Calculated properties

[rVV10] skippenite (Bi2Se2Te) [R-3m], As(Bi) defect, 1 of 14 replaced: substitution energy = 0.75 eV
[MACE-MPA-0 (machine-learned potential)] TaSi2 (tantalum silicide) [P3112], Mn(Ta) defect, 1 of 9 replaced: substitution energy = 1.06 eV
[DFT (PBEsol)] La2Pd3TiSn4 intermetallic [C222], Pb(Sn) defect (site 2 of 3), 1 of 12 replaced: substitution energy = 0.77 eV
[DFT (r2SCAN)] C14 Laves phase TaCo2, Mn(Ta) defect, 1 of 12 replaced: substitution energy = -0.35 eV
[hybrid DFT (HSE06)] Nb4Mo5 intermetallic [P-3m1], Ti(Nb) defect (next to 8 Mo and 6 Nb), 1 of 16 replaced: substitution energy = 0.13 eV
[DFT (r2SCAN)] SrAg4Zn intermetallic [P-6m2], Cu(Ag) defect (8-fold site), 1 of 24 replaced: substitution energy = 0.26 eV
[DFT (r2SCAN)] GeSi2 [P-3m1], P(Ge) defect (next to 4 Ge), 1 of 16 replaced (remark: doubtful): substitution energy = 0.43 eV
[DFT (PBEsol)] TiNiAg intermetallic [I4mm], Al(Ni) defect, 1 of 9 replaced: substitution energy = 0.42 eV